First-principles data

Calculations on Sm on Ge's site in MgGeTe2 (space group R-3m) with DFT-HSE06 (remark: 4f levels left out) yield a transition level above valence band (+1/0) of 0.63 eV and a transition level below conduction band (+1/0) of 0.00 eV.
With DFT-HSE06, we obtain for a strontium vacancy defect (VSr) in SrCaMgSbAs (space group Cmc2<sub>1</sub>, no. 36) (remark: further charges may be stable) a transition level above valence band (+2/-1) of 0.15 eV, a transition level below conduction band (+2/-1) of 1.41 eV, a transition level above valence band (-1/-2) of 0.21 eV and a transition level below conduction band (-1/-2) of 1.35 eV.
Calculations on a titanium-on-aluminum substitution (TiAl) in zinc-blende AlAs with DFT-HSE06 yield a transition level above valence band (+1/0) of 0.72 eV, a transition level below conduction band (+1/0) of 1.38 eV, a transition level above valence band (0/-1) of 1.75 eV and a transition level below conduction band (0/-1) of 0.34 eV.
With DFT-HSE06, we obtain for a cadmium-on-tellurium antisite (CdTe) in ordered Mg<sub>0.25</sub>Cd<sub>0.75</sub>Te (space group I-42m, no. 121) (remark: further charges may be stable) a transition level above valence band (+2/0) of 1.24 eV and a transition level below conduction band (+2/0) of 0.77 eV.
With PBE0, we obtain for a magnesium-on-gallium substitution next to an indium-on-gallium substitution (MgGa–InGa) in β-Ga<sub>2</sub>O<sub>3</sub> a transition level above valence band (+1/0) of 0.88 eV and a transition level above valence band (0/-1) of 1.19 eV.
With DD-RSH-CAM, we obtain for a sulfur vacancy defect (VS) in wurtz-stannite Ag<sub>2</sub>CdGeS<sub>4</sub> (site 4b at 0.23 0.83 0.88) (remark: further charges may be stable) a transition level above valence band (+2/0) of 1.01 eV and a transition level below conduction band (+2/0) of 1.26 eV.
With r²SCAN with HSE06 band edges, we obtain for a barium vacancy defect (VBa) in Ba<sub>2</sub>ZnTeO<sub>6</sub> (space group R-3m, no. 166) (site 6c at 0 0 0.28) (remark: The perfect crystal gains by a distortion that a defect or a carrier set off in another calculation, so it is probably unstable at 0 K, and these numbers are for the undistorted form) a transition level above valence band (-1/-2) of 1.01 eV and a transition level below conduction band (-1/-2) of 2.83 eV.
With r²SCAN with HSE06 band edges, we obtain for a nickel-on-cadmium substitution (NiCd) in Ag<sub>2</sub>CdSiSe<sub>2</sub>S<sub>2</sub> (space group C2, no. 5) a transition level above valence band (0/-1) of 1.23 eV and a transition level below conduction band (0/-1) of 0.48 eV.
With DFT-HSE06, we obtain for an oxygen interstitial (O<sub>i</sub>) in scheelite-type YVO<sub>4</sub> a transition level above valence band (+2/+1) of 0.80 eV, a transition level below conduction band (+2/+1) of 3.60 eV, a transition level above valence band (+1/0) of 1.13 eV, a transition level below conduction band (+1/0) of 3.27 eV, a transition level above valence band (0/-2) of 2.96 eV and a transition level below conduction band (0/-2) of 1.44 eV.
Calculations on an aluminum vacancy defect (VAl) in ZnAl<sub>2</sub>S<sub>4</sub> (zinc aluminum sulfide) (space group Fd-3m, no. 227) with DFT-HSE06 (remark: further charges may be stable) yield a transition level above valence band (-1/-3) of 1.78 eV and a transition level below conduction band (-1/-3) of 1.65 eV.
Calculations on N on Ge's site next to Si on Ge's site in diamond-cubic Ge (space group Fd-3m) with DFT-HSE06 yield a transition level above valence band (+1/0) of 0.09 eV, a transition level below conduction band (+1/0) of 0.66 eV, a transition level above valence band (0/-1) of 0.31 eV and a transition level below conduction band (0/-1) of 0.44 eV.
Calculations on a tin-on-indium substitution (SnIn) in Na<sub>3</sub>Tm<sub>2</sub>InSe<sub>6</sub> (sodium thulium indium selenide) (space group C2/m, no. 12) with r²SCAN+rVV10 with HSE06 band edges (remark: 4f levels left out) yield a transition level above valence band (+1/0) of 1.13 eV, a transition level below conduction band (+1/0) of 1.07 eV, a transition level above valence band (0/-1) of 1.27 eV and a transition level below conduction band (0/-1) of 0.94 eV.